Calculated properties

amorphous InGaZnO4, O atom (of those within 4 Å) whose 1s level changes most at an O vacancy (charge +2) by r2SCAN with half a core hole (remark: such values missed their lab check; a learned potential made the glass; some sites include a lasting rearrangement of the glass) → mean O K-edge absorption onset over the 9 sites bonded to 2 In, 1 Ga and 1 Zn (cross-section threshold 0.25 Mb, 1 eV broadening, calibrated to the measured ZnO peak) 531.62 eV, mean E_onset at the O K edge (6 sites bonded to 3 In + 1 Ga, threshold 0.25 Mb, broadening 1 eV, calibrated to expt. ZnO peak) 531.53 eV, mean E_onset at the O K edge (4 sites bonded to 3 In + 1 Zn, threshold 0.25 Mb, broadening 1 eV, calibrated to expt. ZnO peak) 531.45 eV, mean E_onset at the O K edge (6 sites bonded to 1 In + 2 Ga, threshold 0.25 Mb, broadening 1 eV, calibrated to expt. ZnO peak) 532.20 eV, mean O K-edge absorption onset over the 6 sites bonded to 1 In, 1 Ga and 1 Zn (cross-section threshold 0.25 Mb, 1 eV broadening, calibrated to the measured ZnO peak) 531.52 eV, mean O K-edge absorption onset over the 9 sites bonded to 1 In, 1 Ga and 2 Zn (cross-section threshold 0.25 Mb, 1 eV broadening, calibrated to the measured ZnO peak) 532.07 eV